Th (Fm3̄m) by r²SCAN+SOC → density of electronic states g(E) within roughly 0.4 eV on either side of the Fermi level 1.199 states/eV per atom
AgAs₂CuTe₂ (Pmn2₁), Br dopant on a Te site (next to 3 Ag and 1 As), 1 in 8 by GGA-PBE → density of electronic states g(E) within roughly 0.4 eV on either side of the Fermi level 0.303 states/eV per atom
SeSn₃Te₂ (P3̄m1), P dopant on a Se site, under -0.75% of biaxial strain in the (0001) plane ({111} on the underlying cubic axes), 1 in 4 by PET-OMat-S (machine-learned potential) → substitution energy 0.94 eV
ordered Ga₀.₅Al₀.₅P (R3m), neutral P vacancy (next to 1 Al and 3 Ga), under +4.5% of biaxial strain in the (0001) plane ({111} on the underlying cubic axes), 28-atom cell by GGA-PBEsol → mean outward relaxation of the nearest neighbours around the defect -0.063 Å, largest atomic shift in the host crystal 0.537 Å
Ag₄O₄PbSr (C2), N dopant on an O site (3-fold site), 1 in 12 by r²SCAN+rVV10 (remark: doubtful: it includes the strain energy of another functional's geometry) → substitution energy 4.03 eV
CuPtSn₂ (010) surface (Pnnm), 7.0 Å film by GGA-PBE (remark: doubtful: it includes the strain energy of another functional's geometry) → surface energy γ 0.95 J m-2
CdIn₂Se₄ (101) surface (I4̄2m), 10.6 Å film by GGA-PBE → IP 5.76 eV
8H-SZn (P6₃mc), Sb dopant on a S site (site 4 of 4), 1 in 24 by GGA-PBEsol → substitution energy 3.20 eV
AlGaO₄Zn (Imma) by r²SCAN+D4 → formation energy -2.50 eV per atom
α-CdP₂, neutral P vacancy (site 1 of 2), 24-atom cell by SCAN → total spin moment per cell 1 μ_B, largest local magnetic moment (spin contribution) 0.227 μ_B
ordered In₀.₅Al₀.₅Sb (R3m), Pb dopant on an Al site, 1 in 7 by HSE → total spin moment per cell 1 μ_B, largest local magnetic moment (spin contribution) 0.073 μ_B
rhombohedral perovskite AlBiO₃ (112̄0) surface, 5.4 Å film by GGA-PBEsol → IP 5.03 eV